TiNb2Ta2N5 (P3m1, No. 156) was studied in r²SCAN+SOC, where its ΔHf equals -1.4 eV per atom.

Li4Mg3ZnAs4 (P-43m, No. 215) was studied in SCAN, where its ΔHf equals -0.8 eV per atom.